DFT results

Calculations on orthorhombic LaO₃Y with HSE06 yield a theoretical Eg (direct) of 6.33 eV and a theoretical band gap including spin-orbit coupling of 6.31 eV. Calculations on GeO₆TeZn (space group P4₂nm, No. 102) with r2SCAN+rVV10 yield a magnetization M of 0.00 μB per atom. Calculations on MgIr2O6 (space group P42/mnm) with r2SCAN yield a modulus of rigidity of 99 GPa and a Young's modulus E of 259 GPa. Calculations on the Cu₂HgSeSnTe₃ (20-1) surface (space group Cm, No. 8) with r2SCAN+rVV10 yield a surface formation energy of 0.47 J/m^2. With r2SCAN, we obtain for the CuHgTe₂ (101) surface (space group I-42d, No. 122) a surface formation energy of 0.31 J/m^2. With HSE06, we obtain for In₂SeTe (space group P-6m2, No. 187) a theoretical bandgap energy of 0.76 eV. With r2SCAN, we obtain for the (411) surface of Pb15ZnTe16 (space group Im-3m) (remark: perhaps lowered by a distortion) a surface formation energy of 0.24 J/m^2. Calculations on the C₇PdSi₄V₂₀ (101) surface (space group Cmm2, No. 35) with r2SCAN yield a surface formation energy of 2.65 J/m^2. Calculations on double perovskite La₂MgO₆Ti (gap: HSE06, wavelength: 589, thickness: 500) with an independent-particle absorption spectrum (r2SCAN+U, shifted to HSE06's gap) yield a theoretical blueshift of the optical absorption onset from the electronic band gap of 0.15 eV, a 589 nm refractive index of 2.16 and a birefringence at 589 nm of 0.028. With r2SCAN+rVV10, we obtain for In₂MgTb₃ (space group P-3m1, No. 164) a ΔEf of -0.50 eV per atom. With r2SCAN, we obtain for CaP2O6 (space group P21/c) a magnetization M of 0.00 μB per atom. Calculations on Br₅Rb₂Sb (space group Pnma, No. 62) with r2SCAN+rVV10 yield a modulus of rigidity of 7 GPa and a Young's modulus E of 18 GPa. Calculations on LiNaS (space group P4/nmm, No. 129) with r2SCAN+rVV10 yield a ΔEf of -1.41 eV per atom. With r2SCAN, we obtain for the CuSc₃Si₂ (102) surface (space group Pnma, No. 62) a surface formation energy of 1.54 J/m^2. Calculations on the Co₃Ga₄Ru (001) surface (space group Pmmm, No. 47) with RPBE yield an E_ads(C) from RPBE of 2.183 eV, a CH₃ adsorption energy (RPBE) of 1.02 eV and a C adsorption energy minus CH₃ adsorption energy (RPBE) of 1.17 eV. Calculations on Pd substituting for Sb (PdSb) in AsS₆Sb₃ (space group Pmc2₁, No. 26) with the study of a defect (r2SCAN+rVV10, against HSE06's band edges) yield a mid-gap defect formation energy in the most favourable chemical-potential limit of 1.02 eV. With r2SCAN, we obtain for AlH₅Mg (space group C222₁, No. 20) a depth of the hole polaron level of 2.90 eV and a hole self-trapping energy of 0.411 eV. Calculations on L12 MnPd3 (space group Pm-3m) with r2SCAN yield a density of 10.46 g cm⁻³, an energy above the lowest-energy combination of other phases of -1 meV atom⁻¹, a cohesive energy of 4.24 eV per atom and an electronic DOS g(EF) of 0.79 per eV per atom. Calculations on Rh3Cu2Sb (space group P-3m1) with r2SCAN yield a K0 of 201 GPa. Calculations on the (110) surface of Co2TaGa (space group Fm-3m) with r2SCAN+rVV10 yield a work function of 4.68 eV. With an optimally tuned hybrid (PBE-based, with a spin-orbit correction), we obtain for NbO₄Ta (space group I4₁/a, No. 88) an offset of the lowest direct gap above the band gap, calculated with the optimally tuned hybrid of 0.20 eV. Calculations on the FeIrO₆Sr₂ (1-10) surface (space group P-1, No. 2) with r2SCAN yield a surface formation energy of 1.25 J/m^2. Calculations on LiSe₈V₆ (space group P1, No. 1) with r2SCAN+rVV10 yield a density of 5.19 g cm⁻³, an energy above the lowest-energy combination of other phases of 152 meV atom⁻¹, a cohesive energy of 4.46 eV per atom and an electronic DOS g(EF) of 0.38 per eV per atom. With r2SCAN, we obtain for lammerite (Cu3(AsO4)2) (space group P21/c) a modulus of rigidity of 50 GPa and a Young's modulus E of 129 GPa.